compound	system	method	remark	(1-/1+) defect level below the bottom of the conduction band [eV]	CTL (+1/-1) depth from the CBM, including any downhill hop at each charge [eV]
H_i in a-In-Sn-Zn-O (In:Sn:Zn = 3:1:2)	site mean	HISS	a learned potential made the glass; not checked against measurements; some of its traps are shallow in r2SCAN, and may ionise in a larger cell	-0.60	-0.62